DFT results

Compound & Symmetry & Method & Electrons per atom (filled shells, Ge 4s) & Band centre from the Fermi level (filled shells, Ge 4s) [eV] & Electrons per atom (filled shells, Ge 4p) & Band centre from the Fermi level (filled shells, Ge 4p) [eV] \\
\hline
LaMgPdGe$_{2}$ & I$\bar{4}$m2, no. 119 & DFT (r2SCAN) & 1.4 & -8.90 & 3.2 & -2.84 \\